DFT results

| Formula | System | Functional | Remark | Smallest bonded Si–Si distance [Å] | Length of the longest silicon–silicon bond [Å] | Si–Si(adsorbate) bond length [Å] |
|---|---|---|---|---|---|---|
| pristine p(2×2)-reconstructed Si(100) with buckled dimers | surface Si atom (bonded to 3 Si, and to Si of the adsorbate; 0.3 Å below the adsorbate-free surface's top heavy atom) beside reacted SiBr4 (split into Br3Si (on Si) and Br (on Si)), surface coverage 0.85 nm⁻² | r2SCAN+rVV10 | other products may be lower | 2.35 | 2.42 | 2.32 |